DFT results

Crystal  Space group  Functional  Calculated band gap [eV]
Rh2Cu  P-3m1  DFT-r2SCAN  0.00
potassium thallium iron chloride (K₃TlFe₂Cl₉)  Cm, No. 8  r2SCAN+U+rVV10  1.12